First-principles data

PBEsol run on Mg-substituted polar orthorhombic Hf0.25Zr0.75O2 with Mg on 3.12% of cation sites and 1.56% of the O sites vacant to compensate it, fully relaxed, one Zr24Hf7MgO63 SQS, uniform shift-across (SA) switching path through Pbcm, O passing through the cation planes (remark: not checked against measurements) finished: polarization reversal barrier = 136.3 meV per formula unit, energy of the polarization-reversed state with respect to the starting state, for a fixed dopant arrangement = 0.1 meV per formula unit, spontaneous polarization Ps (half the switched charge along c) = 65.7 μC/cm2
r2SCAN run on Sr-substituted polar orthorhombic Hf0.5Zr0.5O2 with Sr on 3.12% of cation sites and 1.56% of the O sites vacant to compensate it, film orientation (111), biaxial strain -2%, one Zr16Hf15SrO63 SQS, switching path: uniform, via tetragonal (remark: not checked against measurements; the tetragonal structure is distorted) finished: polarization reversal barrier = 52.1 meV per formula unit, energy of the polarization-reversed state with respect to the starting state, for a fixed dopant arrangement = 39.9 meV per formula unit, spontaneous polarization Ps (half the switched charge along c) = 50.5 μC/cm2
LDA run on Hf,C-codoped wurtzite Al0.75Sc0.25N with 2.08% of the cation sites occupied by Hf and 2.08% of the anion sites by C, stress-free, single Al35Sc12HfCN47 special quasirandom structure, collective polarization reversal through the hexagonal-BN-like intermediate (remark: not checked against measurements) finished: polarization reversal barrier = 72.8 meV per formula unit, energy of the polarization-reversed state with respect to the starting state, for a fixed dopant arrangement = 1.9 meV per formula unit, spontaneous polarization Ps (half the switched charge along c) = 113.1 μC/cm2
PBEsol run on oxygen-deficient ferroelectric o-phase Hf0.5Zr0.5O2 (Pca2_1), uncompensated, O-site vacancy fraction 1.56%, (111) film under -2% biaxial strain, one quasirandom Hf16Zr16O63 supercell, lowest of the unconstrained polarization-reversal paths found, 32 f.u. reversed (remark: not checked against measurements; a path that begins at a vacancy wasn't tried) finished: polarization reversal barrier = 25.9 meV per formula unit